Simulation summary

PBE run on LaPdGa3 (space group I-4m2) finished: DOS within ~0.2 eV of EF = 0.389 states/eV per atom
LDA run on MnAl (space group P4/mmm), (1 1 0) face, 7.7 Å thick film finished: DOS within ~0.2 eV of EF = 0.897 states/eV per atom, degree of spin polarisation around EF = -13.96 %, largest on-site spin moment = 3.183 μB
PBEsol run on PdPb4 (space group Ccce), (1 1 0) face, 8.8 Å thick film (remark: doubtful) finished: DOS within ~0.2 eV of EF = 0.401 states/eV per atom
PBEsol run on TiW2 (space group P-3m1) finished: DOS within ~0.2 eV of EF = 1.045 states/eV per atom, mean Fermi speed = 3.773 10⁵ m/s
PBEsol run on ordered Ta0.25Nb0.75Ru (space group Cmmm), (0 1 0) face, 17.8 Å thick film finished: DOS within ~0.2 eV of EF = 0.846 states/eV per atom
PBE run on Mn2NiZn (space group P4/mmm), (1 1 0) face, 6.1 Å thick film finished: DOS within ~0.2 eV of EF = 0.537 states/eV per atom, degree of spin polarisation around EF = -24.73 %, largest on-site spin moment = 3.780 μB
PBEsol run on TaMoN2 (space group P-3m1), (10-10) face, 7.4 Å thick film finished: DOS within ~0.2 eV of EF = 0.431 states/eV per atom
PBE run on β-FeB, (0 0 1) face, 8.0 Å thick film finished: DOS within ~0.2 eV of EF = 0.641 states/eV per atom, degree of spin polarisation around EF = -32.85 %, largest on-site spin moment = 2.020 μB
PBEsol run on CdZn (space group P-6m2) finished: DOS within ~0.2 eV of EF = 0.315 states/eV per atom, mean Fermi speed = 11.97 10⁵ m/s
r2SCAN run on Pt5NiGe3Si (space group Amm2) finished: DOS within ~0.2 eV of EF = 0.392 states/eV per atom
LDA run on Ta (space group Im-3m), (1 1 0) face, 4.7 Å thick film finished: DOS within ~0.2 eV of EF = 1.583 states/eV per atom
PBE run on PdNiSi (space group P-62m), (10-10) face, 5.3 Å thick film finished: DOS within ~0.2 eV of EF = 0.426 states/eV per atom
PBE run on IrRh2Al3 (space group C2/m), (0 0 1) face, 6.3 Å thick film finished: DOS within ~0.2 eV of EF = 0.492 states/eV per atom
r²SCAN+D3(BJ)-ATM run on Ti2CN (space group R-3m), (11-20) face, 9.0 Å thick film finished: DOS within ~0.2 eV of EF = 0.450 states/eV per atom
PBE run on Ta2WN3, (10-10) film, ≈9-Å-thick layer with the outermost N substituted by C, indices in the ordered crystal's lattice basis finished: DOS within ~0.2 eV of EF = 0.473 states/eV per atom
PBE run on ZnSiPAs (space group R3m), (11-20) face, 9.7 Å thick film finished: DOS within ~0.2 eV of EF = 0.242 states/eV per atom